Simulation summary

crystal & system & method & remark & principal ³³S hyperfine value (smallest in size) [MHz] & principal ³³S hyperfine value (middle in size) [MHz] & principal ³³S hyperfine value (largest in size) [MHz] \\
\hline
baddeleyite-type HfO$_{2}$ & La$_\text{Hf}$–S$_\text{O}$, charge 0, spin 1/2, on the O site with 3 Hf at a mean 2.08 Å, about C1 symmetry, nucleus: S with 2 O at 2.32 to 2.55 Å, 3 Hf at 2.45 to 2.74 Å and 1 La at 2.94 Å, part of the defect and with the most spin & HSE06 & this charge is never the stable one; the isotropic part lacks core polarization & -23.0 & -23.5 & 152 \\